DFT results

## BiIn2Ag9 (space group P4/mmm, tetragonal), neutral C interstitial, supercell of 24 atoms
r2SCAN meta-GGA results
density of states within about 0.4 eV of the Fermi level: 0.270 states/eV per atom

## RhLaSb2 (space group C2/m, monoclinic), Pd incorporated on the Rh sublattice, substitution level 1/8
DFT (PBEsol) results
density of states within about 0.4 eV of the Fermi level: 0.715 states/eV per atom

## Ga3Ru2La (space group P6/mmm, hexagonal), neutral La vacancy, supercell of 36 atoms
WC results
density of states within about 0.4 eV of the Fermi level: 0.787 states/eV per atom

## ZnCu6Au5 (space group Immm, orthorhombic), Ga incorporated on the Au sublattice (site 2 of 3), substitution level 1/15
HSE06 hybrid DFT results
density of states within about 0.4 eV of the Fermi level: 0.236 states/eV per atom

## Al7ZnBa2 (space group P-4m2, tetragonal)
HSE06 hybrid DFT results
density of states within about 0.4 eV of the Fermi level: 0.246 states/eV per atom

## PdYCa2Sr (space group P2/m, monoclinic), Ni incorporated on the Pd sublattice, substitution level 1/6
HSE06 hybrid DFT results
density of states within about 0.4 eV of the Fermi level: 0.726 states/eV per atom

## Pt2IrY3Mg3 (space group P31m, trigonal)
v2-sregTM results
density of states within about 0.4 eV of the Fermi level: 0.672 states/eV per atom

## RuMnScSi2 (space group I-4m2, tetragonal)
HISS results
density of states within about 0.4 eV of the Fermi level: 0.276 states/eV per atom
spin polarisation near the Fermi level: 0.25 %
largest spin moment on one atom: 3.734 μB

## ordered TiPtSe3.5Te0.5 (space group Pm, monoclinic)
rVV10 results
density of states within about 0.4 eV of the Fermi level: 0.448 states/eV per atom

## Nb4Ba5LiO15 (space group R-3m, rhombohedral)
HSE06 hybrid DFT results
density of states within about 0.4 eV of the Fermi level: 0.139 states/eV per atom

## MgCa5 (space group P-62m, hexagonal), neutral Mg vacancy, supercell of 36 atoms
HSE06 hybrid DFT results
density of states within about 0.4 eV of the Fermi level: 0.859 states/eV per atom

## VRh3 (space group Pm-3m)
LDA (VWN) results
density of states within about 0.4 eV of the Fermi level: 0.770 states/eV per atom